transition-state theory on rev-vdW-DF2//r²SCAN+rVV10 (no better than guessing on published processes) predicts that the initial uptake of tricarbonyl(trimethylenemethane)ruthenium after the inhibitor acetic acid (100 Pa; a layer with a one-molecule gap in each cell wherever it stays) on clean Ru(0001) surface versus an a-TiO2 surface with 4.1 OH groups per nm² (partial pressure of the precursor: 10 Pa) (remark: this method missed its lab check on sticking probabilities; first steps on ideal surfaces, not a film's selectivity; one patch of a glass that a learned potential made; this approach missed its lab check on selectivity; uptake on Ru(0001) is rough) has a log10 of the uptake rate on Ru(0001) over that on TiO2 (150 °C) of -16.4.